* interstitial H at the coincidence interface of Si-terminated NiSi2(111) with N-terminated TiN(111), most stable site, one solute atom per 0.88 nm², matched at 7:12 surface cells, rotated by 10.9°, TiN strained by -2.8% and -2.8%: r2SCAN meta-GGA (remark: an idealized interface, with no sites tried inside the TiN) shortest H-N distance from the solute 1.04 Å, Bader charge of the H solute 0.37 e, Voronoi volume of the H solute 10.4 Å³